Computed values

- rutile SnO2 [P42/mnm], (101) surface, 10.7 Å film: r2SCAN+SOC ionization potential 7.47 eV [measured: SnO2 (P42/mnm): ionisation energy 8.6 eV]